At the r²SCAN+SOC level, Co3Si (P63/mmc) shows a magnetic anisotropy constant of -4.65 MJ/m³, a magnetic anisotropy energy of -0.41 meV per magnetic atom and a spin magnetisation of 1.08 T.
At the DFT-r2SCAN level, hexagonal Sc$_2$Ba$_3$TeO$_9$ (P6$_3$mc, no. 186) shows a hole mass (in the ab plane) of 2.0 m_e and a hole mass (along c) of 4.3 m_e.